DFT results

PET-OMat-S (machine-learned potential) gives N substituting for C (next to 3 Mo and 3 Ti) in TiMo3Al2C2 in P3m1 (1 in 8) a ΔE_sub of -0.99 eV. PBE+D3(BJ) predicts that a Bi atom occupying a Se lattice site in 1T-PtSe2 in P-3m1 (doped at 1 in 18, biaxially strained by +1.6% in the (0001) plane) has a ΔE_sub of 0.24 eV.